Calculated properties

ScGaO$_{3}$ (space group P6$_{3}$cm) was studied in HSE06, where its computed direct gap E$_{g}$^dir equals 5.07 eV, its mass density equals 4.98 g/cm3 and its energy relative to the most stable decomposition products equals 3 meV per atom.

3R-LaCuO$_{2}$ was studied in HSE06, where its computed direct gap E$_{g}$^dir equals 3.94 eV and its computed E$_{g}$^SOC equals 3.85 eV.